Simulation summary

At the MACE-MPA-0 (machine-learned potential) level, CoFeNi₂ (Pmmm) shows a formation energy from the elements of -0.04 eV atom⁻¹.
At the PET-OMat-S (machine-learned potential) level, PbCdTe2 (R-3m) shows a Hill shear modulus of 14.95 GPa, a VRH-averaged elastic modulus E of 39.95 GPa, an elastic modulus C11 of 58.94 GPa, an elastic modulus C12 of 30.88 GPa, an elastic modulus C13 of 31.54 GPa and an elastic modulus C33 of 60.12 GPa.
At the MACE-MPA-0+D3(BJ) (machine-learned potential) level, Br₃Cl₃Cs₂Pb₂ (Fmmm) (remark: doubtful: the cell and its end members may not have kept one structure) shows an alloy formation enthalpy from the Pm-3m parent compounds CsPbBr₃ and CsPbCl₃ of 1.116 meV per atom.
At the DFT (LDA) level, a (10-10)-oriented wurtzite CdSe surface (7.6 Å thick) shows an ionization potential of 6.00 eV. Measurements on CdSe (P63mc) find an ionisation energy of 6.65 eV.
At the DFT (PBEsol) level, the (11-20) surface of ScInN2 (R-3m) (6.5 Å film) shows a surface energy σ of 2.10 J m-2.
At the SCAN level, GeO₄Si (P2₁/c) shows a computed largest eigenvalue gap in the neighborhood of the Fermi level of 3.263 eV and a computed occupied-unoccupied gap of 3.263 eV.
At the DFT (r2SCAN) level, a (010)-oriented Nb₃Ru₄Ta surface (Cmmm) (17.8 Å thick) shows an E_vac − EF of 4.43 eV.
At the HSE06+D3(BJ) level, a (10-11) film of Te (about 10 Å thick, with Se for the outermost Te) (remark: doubtful: the step to a band edge, which was taken from another method's bands, may not hold here) shows a computed minimum direct band gap of 0.628 eV.
According to PBE+D3(BJ), Bi₂Sb₄Te₉ (Cm) has a formation energy from the elements of -0.16 eV atom⁻¹.
According to DFT (r2SCAN), a (110)-oriented L10 GaMn surface (7.7 Å thick) (remark: doubtful: it includes the strain energy of another functional's geometry) has a surface energy σ of 1.27 J m-2.
According to DFT (PBEsol), an arsenic substitutional on sulfur in Cu₂S₄SnZn (I-42m) (site fraction 1/16) has an energy of substitution of 1.30 eV.
According to DFT (PBEsol), a (10-10)-oriented AlInO₃ surface (P6₃/mmc) (8.5 Å thick) has an average nearest-neighbour interatomic distance of 1.906 Å, a film thickness t from the outermost nuclear positions of 7.662 Å and a minimum nearest-neighbour distance of 1.752 Å.